bismuth iron fluoride BiFe$_2$F$_9$ in P321 / DFT-HSE06 (remark: not the ground state) / maximum atom-resolved spin moment: 4.379 Bohr magnetons
scandium titanium selenide Sc$_4$TiSe$_3$ in Cmmm / MS2 (remark: not the ground state) / net magnetization: 0.41 Bohr magnetons per atom